Formula	Space group	System	Theory	Remark	Result
Zr8N3O2	C2/m	(100) surface, 15.6 Å film	HSE06	doubtful: it includes the strain energy of another functional's geometry	surface energy 1.8 J m-2
SnGe₅Se₃Te₂S	No. 8	-	r²SCAN	-	hole effective mass mh* harmonically averaged over directions 0.092 mₑ
aluminum silicide Al₄Si	No. 87	(001) slab, t_film = 14.1 Å	r²SCAN	-	workfunction 4.3 eV
CoCuSn4	-	(11-20) film, about 9 Å thick ({110} on the underlying cubic axes), with Ag for the outermost Sn	r²SCAN	doubtful	workfunction 4.3 eV